{"formula": "CoEr6Br10", "sg": "No. 2", "case": "(001) surface plane, Br-terminated, with Br and Br beneath, from the bulk band edges", "xc": "r2SCAN+rVV10", "remark": "4f levels left out", "E_vac − E_CBM [eV]": 3.84}
{"formula": "SnMnGeO6", "sg": "No. 102", "case": "(101) surface plane, O-terminated, with GeO beneath, from the bulk band edges", "xc": "r2SCAN+U", "E_vac − E_CBM [eV]": 6.69}
{"formula": "CsSbO2", "sg": "No. 15", "case": "(010) surface plane, Cs-terminated, with Sb beneath, from the bulk band edges", "xc": "r2SCAN meta-GGA", "E_vac − E_CBM [eV]": 0.88}
{"formula": "Ag3TaTe4", "sg": "P-43m", "case": "(100) surface, ending in half a plane of Ag over 2 Te, from the bulk band edges", "xc": "r2SCAN+rVV10", "E_vac − E_CBM [eV]": 3.05}
{"formula": "Na(CH4ON2)Cl·H2O", "sg": "No. 5", "case": "(001) surface plane, H-terminated, with O beneath, from the bulk band edges", "xc": "HSE06 hybrid DFT", "E_vac − E_CBM [eV]": 0.32}
{"formula": "low-temperature Ru2Ge3", "case": "(100) surface plane, Ge-terminated, with 2 Ru beneath, from the bulk band edges", "xc": "r2SCAN meta-GGA", "E_vac − E_CBM [eV]": 4.11}
{"formula": "WNiCa2O6", "sg": "No. 14", "case": "(001) surface plane, terminated by 2 O, with NiW beneath, from the bulk band edges", "xc": "r2SCAN+U", "E_vac − E_CBM [eV]": 3.22}
{"formula": "beta-MoO3", "sg": "No. 14", "case": "(010) surface plane, O-terminated, with a half-occupied layer of O and Mo beneath, from the bulk band edges", "xc": "r2SCAN meta-GGA", "E_vac − E_CBM [eV]": 6.34, "experiment": "MoO3 (Pnma): electron affinity = 6.4 eV"}
{"formula": "ordered Mg0.125Zn0.875O", "sg": "No. 8", "case": "(001) surface plane, Zn2O2-terminated, with MgZnO2 beneath, from the bulk band edges", "xc": "r2SCAN meta-GGA", "E_vac − E_CBM [eV]": 4.77}
{"formula": "BiBaBS4", "sg": "No. 12", "case": "(100) surface plane, S-terminated, with Bi beneath, from the bulk band edges", "xc": "HSE06 hybrid DFT", "E_vac − E_CBM [eV]": 3.08}
{"formula": "SrSi2O5", "sg": "No. 64", "case": "(112) surface plane, terminated by a half-occupied layer of O, with SiO2 beneath, from the bulk band edges", "xc": "HSE06 hybrid DFT", "E_vac − E_CBM [eV]": 1.19}
{"formula": "Mg5Si2O8F2", "sg": "No. 14", "case": "(10-2) surface plane, Mg-terminated, with F and O beneath, from the bulk band edges", "xc": "r2SCAN meta-GGA", "E_vac − E_CBM [eV]": -0.08}